First-principles data

| crystal | space group | case | functional | result |
|---|---|---|---|---|
| SrZn₃O₄ | #221 | - | AM05 | ν_H 0.285; polycrystalline longitudinal sound velocity 6.132 km/s; polycrystalline shear wave velocity 3.361 km/s; elastic-constant Debye temperature T_D 488.8 K |
| Mg2Bi2AsP | C2 | - | PBEsol | elastic-constant Debye temperature T_D 173.4 K |
| BaCuGe₃ | #42 | - | HSE06 | density of states N(E) averaged over approximately E_F ± 0.4 eV 0.194 states/eV per atom |
| Ag2Ni3Zn | P4/mmm | - | PET-OMat-S (machine-learned potential) | bulk elastic modulus 134 GPa |
| PbTi₂O₅ | #59 | at p = 4.5 GPa | PBEsol | calculated E_g^dir 1.953 eV |
| WRuCoCu | #47 | - | HSE06 | lowest zone-centre optic mode frequency (negative when imaginary) 97.74 cm-1 |
| Sc₄RuIr₃ | #229 | - | r2SCAN | theoretical density 10.76 g cm⁻³; average nearest-neighbour interatomic distance 2.780 angstrom; a-axis lattice constant 6.421 angstrom; average bond length from Ir to its 8 closest atoms 2.780 angstrom; average bond length from Ru to its 8 closest atoms 2.780 angstrom |
| Sc₃HfSn₂N₂ | #156 | - | PBEsol | average volume per atom 16.4 Å3/atom |